DFT results

When electron transport in CaScO(AsO$_4$) (space group C2/c, no. 15) is calculated with HSE06 + spin-orbit coupling, the thermopower at 900 K for a doping level of 1e+18 cm⁻³ is -546 uV/K, the thermopower at 900 K for a doping level of 1e+19 cm⁻³ is -350 uV/K and the thermopower at 900 K for a doping level of 1e+20 cm⁻³ is -166 uV/K.